When the isolated neutral Ge–Ag diatomic system (lowest state identified, atoms colliding head-on, vs. initial relative kinetic energy) is calculated with scalar-relativistic LDA (remark: not checked against measurements), the minimum approach distance at an energy of 1000 eV is 0.630 Å and the minimum approach distance at an energy of 3000 eV is 0.4559 Å.

We ran r2SCAN+rVV10 on the band of the Si-H stretch of SiH bonded to Ge and two Si (one mode per cell) at the reacting site after the step AsH3(g) → AsH2* + H* (at the two atoms of one dimer (bare Si and bare Si)) on clean Si0.5Ge0.5(001)-2×1 (2.5 nm² surface cell) (remark: the product may have lower forms) and found that its ω$_{harm}$ is 2161 cm^-1, its anharmonic frequency (Morse estimate) is 2081 cm^-1 and its harmonic frequency of the deuterated isotopologue (D replacing H) is 1555 cm^-1.

We ran ωB97M-V//ωB97X-D3(BJ) on the gas-phase dissociative electron attachment e⁻ + Al(C5Me5)Me2 → AlMe2 + C5Me5⁻ (remark: not checked against measurements) and found that its thermochemical reaction threshold ΔE(0 K) is 2.14 eV.

When SiCl$_4$/TiN(100), clean surface (non-dissociative adsorption, θ = 0.86 nm⁻²) is calculated with rev-vdW-DF2 (remark: the same calculation in r2SCAN+rVV10 missed its lab check; at best metastable, as a reacted form is lower in r2SCAN+rVV10), the adsorption energy, negative when adsorption is favourable is -1.94 eV.

We ran optB88-vdW on rev-vdW-DF2 geometries on an ordered monolayer of the phosphonic acid C18H39O3P (R-PO(OH)2 → RPO3* + H2, R = octadecyl) on pristine (100) facet of Cu (remark: this kind of calculation missed its lab check) and found that its coverage Γ of lowest E per molecule (tested at 3.94, 4.51 and 5.26) is 3.94 molecules/nm².

When the recoil ejection of F from the surface of Si(100)-(2×1), with one Cl on each dimer atom, then modified (Cl replaced by F: 0.8 per nm²) (kick along the outward normal to the F atom, which has 1 F-Si bond to the surface and lies 0.44 Å below the highest atom, 1.18 nm² cell at 0 K, one trajectory after a recoil of 6.88 eV) is calculated with r2SCAN molecular dynamics, the potential energy change at 6.75 fs is 1.64 eV, the potential energy change at 14.91 fs is 3.34 eV, the potential energy change at 25.34 fs is 4.57 eV, the potential energy change at 36.36 fs is 5.31 eV and the potential energy change at 52.53 fs is 5.77 eV.

We ran HSE06 on r2SCAN+rVV10 geometries on tetragonal (P42/nmc) HfO$_2$:Al,F with Al at a cation-site fraction of 6.25% and F at an anion-site fraction of 3.12% (zero stress, one Hf$_{30}$Al$_2$O$_{62}$F$_2$ special quasirandom structure (SQS)) (remark: the same calculation in r2SCAN+rVV10 missed its lab check) and found that its E − E_Pca2_1 is 36.0 meV per formula unit.

We ran PBEsol on rescaled r2SCAN geometries on a free-standing 1.71 nm thick (0001) film of Ru in P63/mmc (8 atomic layers, 300 K, current along [11-20]) (remark: not checked against measurements) and found that its conductance per unit width in the ballistic limit is 33.8 G₀/nm, its ballistic conductance per unit cross-sectional area is 1.54 ×10¹⁵ S/m², its conductance per unit cross section relative to bulk in the ballistic limit is 1.05 and its σ/σ$_{bulk}$ (same constant τ) is 0.905.

When a Ga atom (bonded to 5 O; to 4 O without the defect; 3.57 Å from the defect) at an O vacancy holding one H (charge -1; as H on metal; the missing O was bonded to 1 In, 1 Ga and 2 Zn; nearest metals Ga at 1.5 Å, Zn at 1.9 Å, Zn at 2.6 Å, In at 2.7 Å and Ga at 3.6 Å) in amorphous InGaZnO_x (In/Ga/Zn molar ratio 1/3/2) is calculated with HSE06 on r2SCAN geometries (remark: such values missed their lab check; a learned potential made the glass; it may ionize in a larger cell; metals trap two of the electrons, and in HSE06 such forms are almost never as stable as charge +1), the ⁷¹Ga NMR quadrupolar coupling parameter C_Q is 12.9 MHz.

When the gas-phase dissociative electron attachment e⁻ + Ru(acac)(CO)2 → Ru(CO)2 + acac⁻ (acac: acetylacetonato) is calculated with PBE0-D3(BJ)//ωB97X-D3(BJ) (remark: not checked against measurements), the thermochemical reaction threshold ΔE(0 K) is 1.67 eV.

When a vacant O site with 2 additional H near the a-SiO$_2$/a-InGaZnO$_4$ interface (model #2) (2.3 Å from interface 1 on the amorphous InGaZnO$_4$ side) is calculated with DFT (r2SCAN) (remark: one site in one model; the defect moves or rebonds away from this site; an unsure charge correction; a lower structure may be missing; the passivant doesn't stay bonded at the defect; its depth differs with its charge; not checked against measurements), the binding energy of 2 H relative to free atoms (positive = bound), with the Fermi level at the valence band maximum of amorphous InGaZnO$_4$ is 9.22 eV, the passivation energy gain relative to 2 free H atoms (positive = bound), for a midgap Fermi level in a-InGaZnO$_4$ is 7.71 eV and the energy released on binding 2 free H atoms, for E$_F$ = E$_{CBM}$ of amorphous InGaZnO$_4$ is 6.20 eV.

We ran RPBE on rescaled r2SCAN geometries on hydrogen trapped by the molybdenum vacancy in Mo$_3$Al in Pm$\bar{3}$n (H coordinated by 3 Mo and 1 Al, vacancy formation energy included, H referenced to H$_2$ gas and removed Mo to elemental Mo) (remark: not checked against measurements) and found that its E$_{sol}$ (no ZPE) is 2.83 eV and its solution energy with zero-point vibrational energy (ZPVE) evaluated at the r2SCAN level is 2.89 eV.

When the reaction O-[C3H9Si]* + Hf(NMe2)4 → O-Hf(NMe2)3* + [C3H9Si]NMe2 (Hf(NMe2)4 = tetrakis(dimethylamido)hafnium) at a full inhibitor layer of methoxytrimethylsilane (bound by SiMe3(OMe) + H* → SiC3H9* + CH4O; 2.5 per nm²), less one molecule per cell, on amorphous HfO2 with 6.7 OH per nm² (1.19 nm² cell, gas at 10 Pa) is calculated with transition-state theory on r2SCAN+rVV10 (remark: not checked against measurements; one patch of a glass that a learned potential made; with estimated vibrations), the log10 of the net turnover frequency in s⁻¹ at 150 °C, neglecting competing reactions is -13.8, the log10 of the net turnover frequency in s⁻¹ at 250 °C, neglecting competing reactions is -12.6 and the log10 of the net turnover frequency in s⁻¹ at 350 °C, neglecting competing reactions is -11.8.

When the gas-phase bond fission of WF$_3$(NH$_2$) yielding WF$_2$(NH$_2$) + F is calculated with ωB97M-V//ωB97X-D3(BJ) (remark: not checked against measurements; a ground state's spin is unsure), the bond dissociation energy (BDE) at 0 K is 5.19 eV.

When rutile TiO2 with 1 Er for Ti and 1 Ta for Ti in 8 formula units (lowest arrangement found, stress-free, space group Cm, the ideal rutile cell's axes a ≤ b) is calculated with DFT (PBEsol) (remark: the same calculation in PBEsol on the r2SCAN+rVV10 structure missed its lab check), the clamped-ion permittivity ε$_∞$,a is 6.20, the b-axis optical permittivity is 6.20 and the optical-frequency dielectric constant for E ∥ c is 7.24.

We ran dielectric-dependent range-separated hybrid r2SCAN on an adatom of Br on free-standing monolayer 2H-WSe2 (remark: such values missed their lab check) and found that its E(0/-) - E$_{VBM}$ is 1.17 eV, its E$_{CBM}$ - E(0/-) is 1.41 eV and its (0/-1) transition level referenced to vacuum is -4.60 eV.

We ran rev-vdW-DF2 on the step in which adsorbed CHCHCH and adsorbed O react to give adsorbed CHCHC and adsorbed OH on Rh(211) (remark: this method missed its lab check) and found that its reaction barrier referenced to the separately adsorbed reactants is 1.06 eV.

When the Zr vacancy on Si-terminated C49 ZrSi2(021) (ideal truncation of the bulk crystal) is calculated with DFT (r2SCAN) (remark: not checked against measurements; its lowest form is Si vacancy plus Si on Zr's site; a lower path may exist; a lower form of the defect may exist; may not be converged with the cell's size; another, rearranged cut of this plane is lower; this ideal face wouldn't be stable in equilibrium), the imaginary frequency of the transition state for diffusion along [100] (absolute value) is 2.7 THz.

When an O atom (bonded to 2 In and 1 Ga; 2.35 Å from the defect) at an O vacancy (charge 0; the missing O was bonded to 1 In and 3 Ga; nearest metals In at 1.5 Å, Ga at 1.6 Å, Ga at 2.7 Å, Ga at 2.7 Å and Ga at 3.1 Å) in amorphous In-Ga oxide (In:Ga = 1:1) is calculated with DFT (r2SCAN) (remark: such values missed their lab check; a learned potential made the glass; includes a lasting rearrangement of the glass), the ¹⁷O quadrupole coupling C_Q (eQV_zz/h) is 6.09 MHz and the asymmetry parameter of the nuclear quadrupole interaction is 0.81.

When a free-standing (101) slab of polar orthorhombic (Pca21) ZrO$_2$ with 8 cation layers (polar axis: c, adsorbates: none) is calculated with r2SCAN+rVV10 (remark: not checked against measurements), the bulk energy difference ΔE, parent phase minus monoclinic (P21/c) phase is 34.8 meV per cation.

We ran LAK on r2SCAN geometries on an In atom (bonded to 4 O; 3.81 Å from the defect) at an O vacancy (charge 0; the missing O was bonded to 2 Ga and 1 Zn; nearest metals Ga at 1.6 Å, Ga at 1.6 Å, Zn at 2.4 Å, Zn at 3.2 Å and Zn at 3.6 Å) in amorphous InGaZnO_x (In/Ga/Zn molar ratio 1/1/2) (remark: such values missed their lab check, which had only other elements; a learned potential made the glass) and found that its C_Q(¹¹⁵In) is -180 MHz.

When the elementary step cyclo[CCCH$_2$CH$_2$CCCH$_2$CH$_2$]* + O* -> cyclo[CCCH$_2$CH$_2$CCCH$_2$CH]* + OH* on the Ir(211) surface is calculated with r2SCAN+rVV10//rev-vdW-DF2 (remark: the same calculation in rev-vdW-DF2 missed its lab check), the reaction barrier referenced to the separately adsorbed reactants is 1.69 eV.

When EuGe2-type CaSi$_2$ (r2SCAN-optimized geometry) is calculated with LAK + Boltzmann transport with a constant mean free path (remark: the same calculation in r2SCAN missed its lab check; the mean Hall coefficient's sign depends on the scattering that is assumed), the low-field ordinary Hall constant at 295 K for a field applied along the a direction (positive if hole-like) is -6.94 ×10⁻¹⁰ m³/C, the low-field ordinary R$_H$ (295 K, H ∥ c) is -17.5 ×10⁻¹⁰ m³/C and the ordinary Hall coefficient R$_0$ in the weak-field limit at 295 K, averaged over directions (negative for electron-like carriers) is -10.5 ×10⁻¹⁰ m³/C.

When gaseous PbMe4 (name: tetramethyllead) is calculated with B2GP-PLYP-D3(BJ)//ωB97X-D3(BJ) (remark: not checked against measurements), the IP_vert is 8.97 eV and the adiabatic ionisation energy is 8.05 eV.